DFT results

Crystal & Symmetry & Theory & Lowest ω$_{opt}$(Γ) (< 0 if imaginary) [1/cm] \\
\hline
ordered InP$_{0.5}$As$_{0.5}$ & C2/m & GFN1-xTB (tight binding) & 17.72 \\